PBE0-D3(BJ)//ωB97X-D3(BJ) predicts that gaseous Co(acac)(C4H6)⁻ (quartet, anion of: (acetylacetonato)(butadiene)cobalt) (remark: a ground state's spin is unsure) has an electronic energy of the S = 1/2 state relative to the S = 3/2 state of 0.11 eV.